Task: estimate the HSE06 result for InGa2AlAs4 (I-4).
Answer: calculated minimum vertical band gap 1.409 eV

Task: estimate the PBEsol result for hexagonal molybdenum disilicide (-0.5% uniaxial strain along [11-20]) (remark: doubtful: the gap is so narrow that the bands may be crossed or inverted).
Answer: calculated minimum vertical band gap 0.537 eV